Simulation summary

With r²SCAN, we obtain for Rb2KScAs2O6 (P-3m1) a formation energy of -2.15 eV per atom.
With r²SCAN, we obtain for TaNiPt (I4mm) a formation energy of -0.58 eV per atom.
Calculations on PbHfF6 (Fm-3m) with r²SCAN yield a formation energy of -3.48 eV per atom.
With r²SCAN, we obtain for MnCuGa (Cmcm) a formation energy of -0.16 eV per atom.
With r²SCAN, we obtain for Ca3Sc2Ge3O12 (Ia-3d) a formation energy of -2.93 eV per atom.
With PBE, we obtain for Mg3NF3 (Pm-3m) a formation energy of -2.53 eV per atom.
With r²SCAN, we obtain for Na3FeO2 (Ibam) a formation energy of -1.21 eV per atom.
Calculations on Rb2NiF5 (P4/mmm) with r2SCAN+U yield a formation energy of -2.57 eV per atom.
With r2SCAN+rVV10, we obtain for La3CBr5 (C2/c) a formation energy of -1.91 eV per atom.
With PBEsol, we obtain for KPt2O4 (I41/a) a formation energy of -0.79 eV per atom.
With r²SCAN, we obtain for LiAl3 (P63/mmc) a formation energy of -0.06 eV per atom.
With PBE, we obtain for Ti2Al5Si (P-4m2) a formation energy of -0.42 eV per atom.